formula & space group & case & theory & remark & result \\
\hline
indium phosphide & F-43m, cubic & ordered alloy with Si substituting for 1 of 8 In atoms, cell formula In7SiP8, SG F-43m, charge 0 & RPBE & - & average lattice parameter a referred to the host unit cell 5.964 Å \\
AlN & P63mc & ordered alloy with B on 1 of 2 Al sites, wurtzite structure, neutral AlBN2 cell of symmetry Cm, B fills whole (0001) planes & DFT-PBEsol & B has broken a bond, so the cell is no longer wurtzite & average lattice parameter a referred to the host unit cell 2.713 Å; average lattice parameter b of the host cell 3.134 Å; average c-axis length normalized to the host unit cell 4.829 Å; average unit-cell angle α referred to the host lattice 102.28 degrees; γ, host cell mean 115.65 degrees \\
germanium & Fd-3m, cubic & ordered alloy with Sn substituting for 1 of 16 Ge atoms, cell formula Ge15Sn, SG F-43m, charge 0 & DFT-PBEsol & - & average lattice parameter a referred to the host unit cell 5.734 Å \\
Cu & Fm-3m & ordered alloy with P on 1 of 16 Cu sites, neutral Cu15P cell of symmetry Im-3m & RPBE & - & average lattice parameter a referred to the host unit cell 3.675 Å \\